C8H18Cu2I2N2 (space group P21/c, monoclinic)
functional: r2SCAN+rVV10
nearest-neighbour bond length d(H–C): 1.09 Å
nearest-neighbour bond length d(N–C): 1.48 Å
nearest-neighbour bond length d(N–Cu): 2.03 Å
nearest-neighbour bond length d(Cu–I): 2.54 Å

Ce2PtSi2 (space group C2/m, monoclinic)
functional: DFT-r2SCAN
calculated band-gap energy (incl. SOC): 0.00 eV

MoPd5Cu4 (space group P4/mmm)
functional: DFT-r2SCAN
EFG tensor eigenvalue V_zz for Mo: 0.48 ×10²¹ V/m²
Mo quadrupolar asymmetry parameter η_Q: 0.00
modulus of the molybdenum nuclear quadrupole coupling e²Qq/h: 0.256 MHz
highest-frequency Mo NQR line: 0.077 MHz

K2SnP2O7 (space group P21/c)
functional: r2SCAN+SOC
spin splitting ΔE_VB: 0.00 meV
VB spin-splitting coefficient α: 0.00 eV Å
SOC-induced conduction-band spin splitting: 0.00 meV
CB spin-splitting coefficient α: 0.00 eV Å